{"formula": "Rh(111) (clean surface)", "case": "surface Rh atom (bonded to H and 9 Rh, and to C of the adsorbate; 0.1 Å above the adsorbate-free surface's top heavy atom) beside the adsorbed product of the step OMe* → O* + CH3* (earlier: OMe is adsorbed alone), coverage 1.01 per nm²", "xc": "PBEsol ΔSCF on r²SCAN+rVV10 geometries", "remark": "the product may have lower forms", "Rh 3d5/2 core-level binding energy (CLBE, Fermi-level reference, aligned to one measured peak) [eV]": 306.92, "Rh 3d5/2 binding energy shift relative to the substrate peak [eV]": -0.30}